{"compound": "GaP", "space_group": "R-3m", "method": "PBEsol", "lowest optical phonon at the zone centre (negative if imaginary) [cm⁻¹]": 69.48}
{"compound": "hexagonal ordered In₀.₅Ga₀.₅Se", "space_group": "P6₃mc", "system": "-0.5% biaxial strain parallel to (0001)", "method": "PET-OMat-S+D3(BJ) (machine-learned potential)", "lowest optical phonon at the zone centre (negative if imaginary) [cm⁻¹]": 18.08}
{"compound": "zinc-blende cobalt mononitride", "system": "-2.4% strain applied along the [111] axis", "method": "PBE", "lowest optical phonon at the zone centre (negative if imaginary) [cm⁻¹]": 606.9}
{"compound": "trigonal InY₂N₃", "space_group": "P3̄m1", "system": "at 5 GPa", "method": "PBE+D3(BJ)-ATM", "lowest optical phonon at the zone centre (negative if imaginary) [cm⁻¹]": 103.4, "mean electronic relative permittivity": 8.928}
{"compound": "trigonal titania", "space_group": "P3₁21", "method": "r2SCAN", "lowest optical phonon at the zone centre (negative if imaginary) [cm⁻¹]": 85.44}
{"compound": "orthorhombic ordered Cd₀.₃₇₅Hg₀.₃₇₅Zn₀.₂₅Se", "space_group": "Cmm2", "system": "+2.4% biaxial strain parallel to (001), zero out-of-plane strain", "method": "PBEsol", "lowest optical phonon at the zone centre (negative if imaginary) [cm⁻¹]": 25.91}
{"compound": "orthorhombic Ti₂VHfO₈", "space_group": "Pmm2", "method": "MACE-MPA-0+D3(BJ) (machine-learned potential)", "lowest optical phonon at the zone centre (negative if imaginary) [cm⁻¹]": -122.0}
{"compound": "rhombohedral zinc germanium nitride", "space_group": "R3m", "method": "MACE-MPA-0 (machine-learned potential)", "lowest optical phonon at the zone centre (negative if imaginary) [cm⁻¹]": 117.8}
{"compound": "orthorhombic In₃P₂As", "space_group": "Imm2", "method": "PBE", "lowest optical phonon at the zone centre (negative if imaginary) [cm⁻¹]": 56.65}
{"compound": "orthorhombic potassium triselenide", "space_group": "Cmc2₁", "method": "LDA", "lowest optical phonon at the zone centre (negative if imaginary) [cm⁻¹]": 59.62}
{"compound": "CdCl2-type manganese dichloride", "space_group": "R3̄m", "system": "lattice parameters set to CdCl₂ values", "method": "rev-vdW-DF2", "lowest optical phonon at the zone centre (negative if imaginary) [cm⁻¹]": 128.6}
{"compound": "SnSi3C4", "space_group": "Amm2", "system": "+1.6% uniaxial strain along [100], other dimensions held", "method": "PBEsol", "lowest optical phonon at the zone centre (negative if imaginary) [cm⁻¹]": 153.1}